H diffusion along the coincidence interface of Ru(0001) with N-terminated wurtzite AlN(000-1), 4:3 surface unit cells, twist angle 30°, in-plane strain in AlN of 0.5% and 0.5% by RPBE (remark: the same calculation in r2SCAN missed its lab check; an idealized interface) -> segregation energy from the energetically most favorable site in bulk ruthenium (negative if exothermic) -0.02 eV
B diffusion along the Σ13 (31-40)[0001] symmetric tilt grain boundary in hcp Ru by GGA-PBEsol (remark: the same calculation in r2SCAN missed its lab check) -> segregation energy from the energetically most favorable site in bulk ruthenium (negative if exothermic) -1.96 eV